Calculated properties

CH3 adsorbed on Si-terminated tetragonal WSi2(112) precovered with 4.0 N(CH3)2 per nm², supercell area of 1.24 nm² by RPBE//rev-vdW-DF2 (remark: the same calculation in rev-vdW-DF2 missed its lab check on clean surfaces) → adsorbate binding energy (negative = attractive) -1.91 eV, change in E_ads with respect to the pristine surface (positive = less strongly bound) 0.63 eV
In-Ga-Zn oxide (amorphous, 5:1:3 metal atomic ratio), O atom (bonded to 1 In and 2 Ga; 3.36 Å from the defect) at interstitial H (charge -1; as a hydroxyl; nearest metals Zn at 2.4 Å, Zn at 2.5 Å, In at 2.7 Å, In at 3.0 Å and Zn at 3.1 Å) by HSE06 on r2SCAN geometries (remark: such values missed their lab check; a learned potential made the glass; it may ionize in a larger cell; metals trap two of the electrons, and in HSE06 such forms are almost never as stable as charge +1) → C_Q(¹⁷O) 4.67 MHz
Mo (Im-3m, cubic), ordered Sn-for-Mo substitution (1 per 16 Mo sites), neutral Mo15Sn supercell, space group Pm-3m, uniaxial tension along [100], transverse stresses relaxed by r2SCAN → E_strain at tensile strain ε = 1% 1.6 meV per atom, E_strain at tensile strain ε = 2.5% 9.7 meV per atom, E_strain at tensile strain ε = 5% 36.8 meV per atom, E_strain at tensile strain ε = 7.5% 77.3 meV per atom, E_strain at tensile strain ε = 10% 127.3 meV per atom, E_strain at tensile strain ε = 12.5% 182.2 meV per atom
m-ZrO2, N-for-O substitution (N(O)), at the O site with 3 Zr neighbors (average distance 2.09 Å), spin moment 0 μB in the +3 charge state and 1 μB in the +2 charge state, with the +2 charge state in a metastable structure by DD-r2SCAN (remark: one charge is never the lowest (negative U); the spin is unsure; a lower electronic state was found; the host also self-traps holes; such values missed their lab check) → optical ionization energy (vertical) for hole detrapping from charge +3 5.61 eV
PtAl2 (Fm-3m, cubic), cubic fluorite phase, isotropic in-plane tensile strain in (100), stress-free along the normal by r2SCAN (remark: past the first instability in r2SCAN) → strain energy at 24% biaxial strain 842.8 meV per atom, strain energy at 26% biaxial strain 951.9 meV per atom, strain energy at 28% biaxial strain 1061.5 meV per atom, strain energy at 30% biaxial strain 1170.9 meV per atom
otherwise hydrogen-covered diamond (110) surface, reaction NH2* → NH* + H* (decomposition of an adsorbed fragment; the group's H moves to a surface C atom that is bonded to its site) at two bonded surface atoms (C-NH2 and bare C), cell area 1.07 nm² by RPBE//r2SCAN+rVV10 (remark: not checked against measurements) → ΔEr 0.04 eV
hydroxylated hexagonal La2O3(0001), with 10.0 OH per nm², surface O atom (bonded to 5 La; 3.3 Å below the adsorbate-free surface's top heavy atom) beside reacted Cl2 (split into 2 × Cl (on La)), coverage 0.83 per nm² by PBEsol ΔSCF on r2SCAN+rVV10 geometries (remark: its lab check passed, but had no case like this; one of several forms of this termination; the surface is metastable, as it has a lower form; the substrate's O line converged slowly; other products may be lower; a little less sure, as it converged slowly) → ΔEB(O 1s) relative to the substrate line -0.31 eV
H-covered AlN(0001)-(2×2) surface with N adatoms, reaction CH3(g) + H* → CH4(g) (abstraction by a radical) at a surface N adatom, 1.00 nm² supercell by ωB97M-V//r2SCAN+rVV10 (remark: r2SCAN+rVV10 missed its lab check on barriers; a higher saddle may lie on the way; an electron probably moves on adsorption; the barrier may be largely the molecule's release from another site; the surface has already gained unpaired spins) → activation barrier from the adsorbed state 1.37 eV
bare Cu(110) slab, O atom (in C6H5CoO; bonded to C) of the adsorbed product of the step CoCp(CO)2 → Co(C5H5)(CO)* + CO*, adsorbed at an areal density of 0.93/nm² by RPBE ΔSCF on r2SCAN+rVV10 geometries (remark: its lab check passed, but had no case like this; the product may have lower forms) → BE(O 1s) relative to the Fermi edge with single-line experimental calibration 531.20 eV
amorphous Ga2O3, Ga atom (bonded to 5 O at 1.89 to 2.07 Å), defect-free, quenched sample 7 by HSE06 on r2SCAN geometries (remark: such values missed their lab check; a learned potential made the glass) → ⁷¹Ga NMR quadrupolar coupling parameter C_Q -17.7 MHz
gas-phase reaction of RhH(PF3)3 with H2O giving the oxidative-addition product RhH2(OH)(PF3)3 by PW6B95-D3(BJ)//ωB97X-D3(BJ) (remark: the same calculation in ωB97M-V missed its lab check on transition metals' reaction enthalpies; a species has a lower, rearranged form) → reaction enthalpy ΔHr (298 K) 60.7 kJ mol⁻¹
polar orthorhombic Hf0.5Zr0.5O2 with Ce substituting for 12.5% of the cations, (111) film, εxx = εyy = -2%, single SQS cell (Hf14Zr14Ce4O64), lowest unconstrained switching pathway found, 32 f.u. switched by HSE06 on r2SCAN+rVV10 geometries (remark: not checked against measurements) → switching barrier Eb 14.7 meV per formula unit
SiO2 film on Si3N4, N dangling bond (backed by two Si) with Se in place of the N (charge 0; 5.6 Å into the amorphous Si3N4 from the interface; nearest its centre are Se at 0.0 Å, Si at 2.2 Å and Si at 2.2 Å) in a stack by PBEsol on HSE06 geometries (remark: atoms' shifts narrowly missed their lab check; one small model of the interface) → initial-state N 1s binding-energy shift caused by the defect, mean over 3 atoms 3.2 Å from the defect's centre, the 3rd highest in value of 3 sorts there 0.01 eV, defect-induced initial-state N 1s binding-energy shift for one atom 3.2 Å from the defect center (2nd highest value among 3 site types at that distance) 0.14 eV, change in N 1s binding energy on introducing the defect (initial-state model, single-atom value, highest among 3 kinds of site 3.2 Å from the defect centre) 0.26 eV, defect-induced initial-state Si 2p core-level shift for one atom 3.4 Å from the defect center 0.10 eV, defect-induced initial-state Si 2p core-level shift for one atom 3.5 Å from the defect center -0.12 eV, defect-induced initial-state N 1s core-level shift for one atom 3.5 Å from the defect center 0.05 eV
alpha-Al2O3, pair made of a Hf-for-Al substitution and a Zr-for-Al substitution (Hf(Al)–Zr(Al)), charge +1, spin 1/2, about C3 symmetry, nucleus: Al with 6 O at 1.83 to 2.01 Å, 3.49 Å from the atom with the most spin, mean of 3 alike by HSE06 (remark: the isotropic part lacks core polarization) → a_iso(²⁷Al) 2.84 MHz, ²⁷Al dipolar hyperfine coupling b (A∥ = a_iso + 2b) 0.46 MHz
H/Si(111) at a coverage of one H on every top-layer Si atom, etch step (*Si)SiBr3 + HBr(g) → *SiH + SiBr4(g) (HBr breaking the last Si-Si back bond; once the site has reacted with 2 HBr), cell area 1.15 nm² by rev-vdW-DF2//r2SCAN+rVV10 (remark: not checked against measurements; may include the relief of strain in an etched pit) → reaction energy from separated reactants to separated products -1.03 eV, final-state energy relative to the separated reactants (products still adsorbed) -1.48 eV, desorption energy E_des of the volatile product 0.45 eV
homogeneous gas-phase ligand metathesis Sn(CH3)4 + SiH3N(CH3)2 → Sn(N(CH3)2)(CH3)3 + SiH3CH3 by ωB97X-D3(BJ) → interatomic distance R(Sn-N) of the newly created bond in the first product 2.03 Å, MBO(Sn–N) for the new bond in the first product 0.82, Sn Hirshfeld charge (first product) 0.56 e, r_Si–C (new bond in product 2) 1.87 Å, MBO(Si–C) for the new bond in the second product 1.10, Hirshfeld charge of the silicon atom in the second product 0.31 e
amorphous Zn2SiO4, reaction Si-O + NH3 → Si-NH2 + H-O of one molecule with one Si-O bond, at one 1.61 Å bond picked as typical, with the attacked Si bonded to 4 O, and the leaving O to 1 Si and 2 Zn at angles of 108° and 143° to the bond by r2SCAN+rVV10 (remark: barely checked against measurements; a learned potential made the glass; other bonds change too; probably about 0.2 eV too low, to judge by coupled cluster on molecules; the search is unsure in glasses with a metal; includes the molecule's move from another atom, where it may react more easily; the attacked bond doesn't fully break) → activation energy Ea from the lowest-energy pre-reaction state at the bond 1.75 eV
α-quartz SiO2 (P3221), Ga on Si's site next to Ge on Si's site, charge +1, spin 1, about C1 symmetry, nucleus: Si with 4 O at 1.58 to 1.70 Å, 3.57 Å from the atom with the most spin by DD-PBE0 on HSE06 geometries → integrated spin magnetization in the atom's Voronoi volume -0.014 electrons
the aqueous cleavage of the Si-O bond of Si(CH3)2-O in the ring Si(CH3)2O(SiH2O)3 (a cluster model of a low-k organosilicate) by HF2⁻, 3 further explicit waters, etchant at 1 mol/L, associative path by ωB97M-V/SMD//B3LYP-D4 (remark: this method missed its lab check) → largest free energy barrier at 25 °C measured from the reactants or any preceding minimum 71.2 kJ mol⁻¹, log10 of the pseudo-first-order Eyring rate constant per bond in s⁻¹ at 25 °C and 1 mol/L etchant 0.3, log_10 of the second-order transition-state theory rate constant per bond in M⁻¹ s⁻¹ (25 °C, dilute limit) 0.3
Al(N(CH3)2)3F adsorbed on Al-terminated D023-ZrAl3(110) by r2SCAN+rVV10//rev-vdW-DF2 (remark: the same calculation in rev-vdW-DF2 missed its lab check) → formation energy referenced to solid Al and gas-phase CH4, NH3, HF and H2 0.85 eV
MoS2, S knock-on, 2H polytype, 3-fold Mo-coordinated, 150-atom supercell at 0 K, r2SCAN+rVV10 lattice constants, recoil along [-1 0.04 0.96 0.42], 4° from the nearest bond direction, impact parameter 0.2 Å to the Mo atom 2.4 Å ahead, single trajectory at a 24.8 eV recoil by r2SCAN molecular dynamics → potential energy relative to the perfect crystal at 3.71 fs 2.22 eV, potential energy relative to the perfect crystal at 5.69 fs 6.54 eV, potential energy relative to the perfect crystal at 7.98 fs 14.72 eV, potential energy relative to the perfect crystal at 12.42 fs 15.26 eV, potential energy relative to the perfect crystal at 18.01 fs 3.41 eV, potential energy relative to the perfect crystal at 26.3 fs 6.17 eV
TaF5 adsorbed on the CH3-precovered Si-terminated TaSi2(10-12) surface (6.5 CH3/nm²), supercell area of 1.53 nm² by RPBE//rev-vdW-DF2 (remark: the same calculation in rev-vdW-DF2 missed its lab check on clean surfaces; the surface itself rearranges; it binds differently on the clean surface) → change in E_ads with respect to the pristine surface (positive = less strongly bound) 0.24 eV
H at an interstitial site in amorphous In-Si oxide (In:Si = 14:1 at. ratio), 152-atom model no. 5, EF = E_CBM, chemical potential from ½H2 by r2SCAN (remark: a learned potential made the glass; not checked against measurements; the trap may ionise in a larger cell; includes a lasting rearrangement of the glass) → most-stable-site formation energy (charge -1, OH plus two adjacent trapped electrons) 0.48 eV
O vacancy in the interface region of GeO2 on Ge(001), model 2, 1.5 Å into the Ge from interface 1, total charge 0, reaction: Ge-Ge + H2 → Ge-H + H-Ge by r2SCAN+rVV10 (remark: one path at one site in one model; not checked against measurements) → energy of the reaction-path starting point relative to the neutral site and H2 at infinite separation -0.08 eV, transition-state energy relative to the isolated neutral site and gas-phase H2 2.37 eV